Calculated properties

Interstitial O in YInO3 [P63cm] was studied in r²SCAN with HSE06 band edges (remark: further charges may be stable), where its transition level above valence band (0/-2) equals 2.17 eV and its transition level below conduction band (0/-2) equals 1.40 eV.